Compound & Space group & Functional & Energy width ΔE of the hyperbolic window [eV] & Mean imaginary part of the interband dielectric function from 800 to 2500 nm \\
\hline
BaSrCa2Pd & P4/mmm & r2SCAN & 0.00 & 29 \\
SrYZn2 & P4/mmm & r2SCAN & 0.00 & 27 \\